[r²SCAN with a full core hole] amorphous InGaO_x (In/Ga = 1/2), O atom (of a hydroxyl; neighbours Ga at 1.91 Å (which has 5 O), Ga at 2.07 Å (5 O), In at 2.31 Å (6 O); H at 1.003 Å; 1.0 Å from the defect) at interstitial H (charge +1; as a hydroxyl; nearest metals Ga at 2.3 Å, Ga at 2.5 Å, Ga at 2.6 Å, In at 2.8 Å and In at 2.9 Å), 1 eV broadening, energies calibrated against the measured ZnO peak (remark: such values missed their lab check; a learned potential made the glass): O K-edge absorption threshold (taken at a cross-section of 0.25 Mb) = 534.57 eV, O K-edge XAS intensity-weighted average energy (IWAE, 528–548 eV) = 539.77 eV, energy position of peak 1 of 2 in the O K-edge X-ray absorption near-edge structure = 538.2 eV, absorption peak position E_peak at the O K edge (peak 2 of 2) = 540.0 eV
[LAK with a full core hole on r²SCAN geometries] amorphous InZnO_x (In/Zn = 5/1), O atom (neighbours In at 2.06 Å (which has 5 O), In at 2.07 Å (6 O), In at 2.15 Å (6 O)), pristine, quenched model 7, 1 eV broadening, energies calibrated against the measured ZnO peak (remark: such values missed their lab check; a learned potential made the glass): O K-edge absorption threshold (taken at a cross-section of 0.25 Mb) = 531.34 eV, O K-edge XAS intensity-weighted average energy (IWAE, 528–548 eV) = 538.28 eV, energy position of peak 1 of 2 in the O K-edge X-ray absorption near-edge structure = 533.2 eV, absorption peak position E_peak at the O K edge (peak 2 of 2) = 536.6 eV
[LAK with a full core hole on r²SCAN geometries] amorphous 1:2:1 indium-gallium-zinc oxide, O atom (neighbours Ga at 1.87 Å (which has 5 O), Ga at 1.88 Å (3 O), In at 2.08 Å (5 O); 2.57 Å from the defect) at an O vacancy (charge 0; the missing O was bonded to 1 In and 2 Ga; nearest metals Ga at 1.6 Å, Ga at 1.6 Å, In at 2.9 Å, Ga at 3.1 Å and Zn at 3.1 Å), 1 eV broadening, energies calibrated against the measured ZnO peak (remark: such values missed their lab check; a learned potential made the glass): O K-edge absorption threshold (taken at a cross-section of 0.25 Mb) = 532.13 eV, O K-edge XAS intensity-weighted average energy (IWAE, 528–548 eV) = 538.51 eV, energy position of peak 1 of 3 in the O K-edge X-ray absorption near-edge structure = 535.2 eV, absorption peak position E_peak at the O K edge (peak 2 of 3) = 537.7 eV, energy of the 3rd of 3 peaks in the O K-edge XAS spectrum = 545.6 eV
[r²SCAN with half a core hole] amorphous In-Ga oxide (In:Ga = 1:5), O atom (neighbours Ga at 1.81 Å (which has 4 O), Ga at 2.03 Å (6 O), Ga at 2.05 Å (5 O), Ga at 2.19 Å (5 O); 2.34 Å from the defect) at an O vacancy (charge +2; the missing O was bonded to 3 Ga; nearest metals Ga at 2.1 Å, Ga at 2.5 Å, Ga at 2.8 Å, Ga at 3.1 Å and Ga at 3.2 Å), 1 eV broadening, energy scale calibrated to ZnO's measured peak (remark: such values missed their lab check; a learned potential made the glass): O K-edge absorption threshold (taken at a cross-section of 0.25 Mb) = 532.60 eV, O K-edge XAS intensity-weighted average energy (IWAE, 528–548 eV) = 539.34 eV, energy position of peak 1 of 2 in the O K-edge X-ray absorption near-edge structure = 534.8 eV, absorption peak position E_peak at the O K edge (peak 2 of 2) = 541.9 eV
[r²SCAN with half a core hole] amorphous GaZnO_x (Ga/Zn = 2/1), O atom (neighbours Zn at 1.88 Å (which has 4 O), Zn at 1.91 Å (4 O), Zn at 1.95 Å (5 O); 2.32 Å from the defect) at an O vacancy (charge 0; the missing O was bonded to 2 Ga and 2 Zn; nearest metals Ga at 1.4 Å, Ga at 1.6 Å, Zn at 2.1 Å, Zn at 2.6 Å and Ga at 3.4 Å), 1 eV broadening, energies calibrated against the measured ZnO peak (remark: such values missed their lab check; a learned potential made the glass): O K-edge absorption threshold (taken at a cross-section of 0.25 Mb) = 531.16 eV, O K-edge XAS intensity-weighted average energy (IWAE, 528–548 eV) = 538.95 eV, energy position of peak 1 of 4 in the O K-edge X-ray absorption near-edge structure = 535.2 eV, absorption peak position E_peak at the O K edge (peak 2 of 4) = 539.9 eV, energy of the 3rd of 4 peaks in the O K-edge XAS spectrum = 541.7 eV, energy of the 4th of 4 peaks in the oxygen K-edge X-ray absorption spectrum = 545.3 eV
[r²SCAN with half a core hole] amorphous 3:1:1 indium-gallium-zinc oxide, O atom (neighbours In at 2.07 Å (which has 5 O), In at 2.10 Å (6 O), In at 2.10 Å (5 O)), pristine, quenched model 5, 1 eV broadening, energies calibrated against the measured ZnO peak (remark: such values missed their lab check; a learned potential made the glass): O K-edge absorption threshold (taken at a cross-section of 0.25 Mb) = 530.91 eV, O K-edge XAS intensity-weighted average energy (IWAE, 528–548 eV) = 538.53 eV, energy position of peak 1 of 6 in the O K-edge X-ray absorption near-edge structure = 533.0 eV, absorption peak position E_peak at the O K edge (peak 2 of 6) = 535.0 eV, energy of the 3rd of 6 peaks in the O K-edge XAS spectrum = 537.4 eV, energy of the 4th of 6 peaks in the oxygen K-edge X-ray absorption spectrum = 539.8 eV
[r²SCAN with a full core hole] amorphous In-Ga-Zn oxide (In:Ga:Zn = 3:2:1), O atom (of a hydroxyl; neighbours Ga at 1.87 Å (which has 4 O), In at 2.18 Å (6 O); H at 1.028 Å; 1.03 Å from the defect) at interstitial H (charge +1; as a hydroxyl; nearest metals Ga at 2.3 Å, Zn at 2.5 Å, Ga at 2.7 Å, In at 2.7 Å and Ga at 3.0 Å), 1 eV broadening, energy scale calibrated to ZnO's measured peak (remark: such values missed their lab check; a learned potential made the glass): O K-edge absorption threshold (taken at a cross-section of 0.25 Mb) = 533.46 eV, O K-edge XAS intensity-weighted average energy (IWAE, 528–548 eV) = 539.60 eV, energy position of peak 1 of 2 in the O K-edge X-ray absorption near-edge structure = 534.9 eV, absorption peak position E_peak at the O K edge (peak 2 of 2) = 540.2 eV
[r²SCAN with half a core hole] amorphous 2:1:3 indium-gallium-zinc oxide, O atom (neighbours Zn at 1.83 Å (which has 4 O), Zn at 1.87 Å (4 O), In at 2.08 Å (5 O)), pristine, quenched model 7, 1 eV broadening, energies calibrated against the measured ZnO peak (remark: such values missed their lab check; a learned potential made the glass): O K-edge absorption threshold (taken at a cross-section of 0.25 Mb) = 531.64 eV, O K-edge XAS intensity-weighted average energy (IWAE, 528–548 eV) = 539.03 eV, energy position of peak 1 of 4 in the O K-edge X-ray absorption near-edge structure = 533.9 eV, absorption peak position E_peak at the O K edge (peak 2 of 4) = 537.1 eV, energy of the 3rd of 4 peaks in the O K-edge XAS spectrum = 540.1 eV, energy of the 4th of 4 peaks in the oxygen K-edge X-ray absorption spectrum = 543.6 eV
[r²SCAN with half a core hole] amorphous In-Ga-Zn oxide (In:Ga:Zn = 1:1:4), O atom (neighbours Ga at 1.86 Å (which has 4 O), Zn at 1.93 Å (4 O), In at 2.13 Å (3 O); 2.64 Å from the defect) at an O vacancy (charge 0; the missing O was bonded to 1 In and 2 Zn; nearest metals Zn at 1.6 Å, Zn at 1.7 Å, In at 1.8 Å, Zn at 2.8 Å and In at 3.0 Å), 1 eV broadening, energy scale calibrated to ZnO's measured peak (remark: such values missed their lab check; a learned potential made the glass): O K-edge absorption threshold (taken at a cross-section of 0.25 Mb) = 531.57 eV, O K-edge XAS intensity-weighted average energy (IWAE, 528–548 eV) = 538.58 eV, energy position of peak 1 of 2 in the O K-edge X-ray absorption near-edge structure = 536.5 eV, absorption peak position E_peak at the O K edge (peak 2 of 2) = 543.5 eV
[r²SCAN with half a core hole] amorphous 2:3:1 indium-gallium-zinc oxide, O atom (neighbours Ga at 1.88 Å (which has 5 O), Zn at 1.97 Å (4 O), Zn at 2.01 Å (4 O), Ga at 2.06 Å (5 O)), pristine, quenched model 5, 1 eV broadening, energies calibrated against the measured ZnO peak (remark: such values missed their lab check; a learned potential made the glass): O K-edge absorption threshold (taken at a cross-section of 0.25 Mb) = 532.82 eV, O K-edge XAS intensity-weighted average energy (IWAE, 528–548 eV) = 539.50 eV, energy position of peak 1 of 4 in the O K-edge X-ray absorption near-edge structure = 534.8 eV, absorption peak position E_peak at the O K edge (peak 2 of 4) = 537.1 eV, energy of the 3rd of 4 peaks in the O K-edge XAS spectrum = 540.9 eV, energy of the 4th of 4 peaks in the oxygen K-edge X-ray absorption spectrum = 545.9 eV
[r²SCAN with a full core hole] amorphous In-Zn oxide (In:Zn = 1:3), O atom (of a hydroxyl; neighbours Zn at 1.91 Å (which has 4 O), In at 2.16 Å (5 O), In at 2.17 Å (6 O); H at 1.073 Å; 1.07 Å from the defect) at interstitial H (charge +1; as a hydroxyl; nearest metals Zn at 2.4 Å, Zn at 2.5 Å, In at 2.6 Å, In at 2.7 Å and In at 2.7 Å), 1 eV broadening, energy scale calibrated to ZnO's measured peak (remark: such values missed their lab check; a learned potential made the glass): O K-edge absorption threshold (taken at a cross-section of 0.25 Mb) = 533.08 eV, O K-edge XAS intensity-weighted average energy (IWAE, 528–548 eV) = 539.88 eV, energy position of peak 1 of 2 in the O K-edge X-ray absorption near-edge structure = 535.4 eV, absorption peak position E_peak at the O K edge (peak 2 of 2) = 540.8 eV
[LAK with a full core hole on r²SCAN geometries] amorphous 1:3:2 indium-gallium-zinc oxide, hydroxyl's O at interstitial H (charge +1) (remark: such values missed their lab check; a learned potential made the glass; some sites include a lasting rearrangement of the glass): average O K-edge NEXAFS onset energy (3 sites each bonded to 1 Ga and 2 Zn, 0.25 Mb cross-section criterion, 1 eV broadening, aligned using the experimental ZnO peak) = 534.12 eV, average O K-edge NEXAFS onset energy (6 sites each bonded to 1 In and 1 Ga, 0.25 Mb cross-section criterion, 1 eV broadening, aligned using the experimental ZnO peak) = 533.54 eV, O K-edge onset for O bonded to 1 In + 1 Ga + 1 Zn (σ = 0.25 Mb, 1 eV broadening, calibrated to expt. ZnO peak, avg. of 4 sites) = 533.62 eV, average O K-edge NEXAFS onset energy (3 sites each bonded to 1 In and 1 Zn, 0.25 Mb cross-section criterion, 1 eV broadening, aligned using the experimental ZnO peak) = 533.56 eV, average O K-edge NEXAFS onset energy (5 sites each bonded to 1 In and 2 Zn, 0.25 Mb cross-section criterion, 1 eV broadening, aligned using the experimental ZnO peak) = 533.40 eV, 35-site mean of the normalised first moment M1/M0 of the O K-edge XAS (528–548 eV integration window, 1 eV broadening, calibrated against the measured ZnO peak) = 539.41 eV